Computed values

Crystal & System & Method & PAW-sphere p spin population of the atom [electrons] \\
\hline
AlN (aluminum nitride) & germanium-calcium pair (GeAl–CaAl), charge +1, spin 1/2, about C1 symmetry, nucleus: N with 4 Al at 1.86 to 1.91 Å, 2.79 Å from the atom with the most spin & HSE & 0.041 \\
sapphire (alumina) & zinc-nitrogen pair (ZnAl–NO), charge 0, spin 1, about C1 symmetry, nucleus: N with 3 Al at 1.90 to 2.23 Å and 1 Zn at 2.28 Å, part of the defect and with the most spin & HSE & 1.050 \\